DFT results

formula, symmetry, system, method, remark, result
Sb2 Te3, -, "Te knock-on, tetradymite structure, bonded to 3 Sb, 140-atom cell at 0 K, at r2SCAN+rVV10's lattice, kicked along [0.93 -1 0.07 0.06], 19° from pointing at a bonded neighbour, on a line that passes 1.0 Å from the Sb atom 2.8 Å ahead, one trajectory after a recoil of 18.8 eV", r²SCAN molecular dynamics, -, distance of the struck atom from its site (at 78.15 fs) 2.21 Å; distance of the struck atom from its site (at 116.8 fs) 2.81 Å; distance of the struck atom from its site (at 176.03 fs) 3.45 Å; distance of the struck atom from its site (at 263.9 fs) 3.78 Å; distance of the struck atom from its site (at 391.4 fs) 4.22 Å; distance of the struck atom from its site (at 586.4 fs) 4.11 Å
beta-Ga2O3, C2/m, "Hf on Ga's site next to interstitial O, charge +1, at a 6-fold site of Ga and a 3-fold site of O, C1 symmetry, atom: the defect's O, with 1 O, 1 Ga and 1 Hf as neighbours", DFT (r2SCAN), -, "on-site force constant (stiffest axis, with all other atoms held) 18.7 eV/Å²; on-site force constant (middle axis, with all other atoms held) 13.0 eV/Å²; on-site force constant (softest axis, with all other atoms held) 5.84 eV/Å²"
a Ge dangling bond (backed by two Ge and one O) near the interface of SiO2 on Ge(001), -, "0.6 Å into the Ge from interface 1, total charge 0, reaction: Ge• + HCl → Ge-Cl + H", HISS, "one path at one site in one model; the released atom ends up bonded, not free; an end point may not be fully relaxed; may include a change elsewhere in the stack; not checked against measurements", energy of the final state relative to the neutral dangling bond alone and HCl in the gas 1.18 eV
"gallium zinc oxide (amorphous, 2 Ga per 1 Zn)", -, "O atom (bonded to 2 Ga and 2 Zn at 1.86 to 2.07 Å), defect-free, quenched sample 3", DFT (r2SCAN), such values missed their lab check; a learned potential made the glass, quadrupole coupling C_Q of ¹⁷O -2.52 MHz; field-gradient asymmetry η 0.77
dissociation of adsorbed Ti(CH₃)Cl₃ into Ti(CH₃)Cl₂* and Cl* on Al-terminated Al₃Ti(110), -, -, rev-vdW-DF2, -, Ti-Cl distance in the transition state (breaking bond) 4.32 Å; magnitude of the transition state's imaginary frequency (rigid slab) 26 cm-1; net Bader charge on the adsorbate in the transition state -1.80 e; zero-point correction to the forward barrier -0.03 eV
F-terminated monoclinic HfO₂(001) (7.6 bridging F/nm²), -, "Cl atom (bonded to Cl) of intact adsorbed Cl2, coverage 0.95 per nm²", PBEsol ΔSCF on r²SCAN+rVV10 geometries, "not checked against measurements; one of several forms of this termination; the surface is metastable, as it has a lower form; less sure, as electrons probably drifted into a level that the hole pulls down", core-level Cl 2p3/2 binding-energy shift (relative to Cl bonded to Cl in gaseous Cl2) -2.17 eV
polar orthorhombic (Pca21) HfO2 with Y on 6.25% of the cation sites and H on 3.12% of the anion sites, -, "stress-free, one quasi-random Hf30Y2O62H2 cell", DFT (r2SCAN), -, mean static permittivity (at fixed strain) 21.4; static permittivity along the long axis a (at fixed strain) 18.9; static permittivity along b (at fixed strain) 22.9; static permittivity along the polar axis c (at fixed strain) 22.6
aqueous-phase Ge–Ge cleavage reaction of Ge(GeH₃)(OH)₂-GeH₃ (a cluster model for Ge) with F⁻, -, "1 further explicit water, etchant at 1 mol/L, associative path", LC-ωPBE-D3(BJ)/SMD//B3LYP-D4, this method missed its lab check; with so few waters the barrier may be far off; ωB97M-V's barriers for Ge and SiGe are far above those from measured etch rates, "Gibbs energy barrier at 25 °C (largest rise from the reactants or any minimum reached first) 93.1 kJ/mol; log10 of the Eyring rate per bond in s⁻¹ (25 °C, 1 mol/L of etchant) -3.5"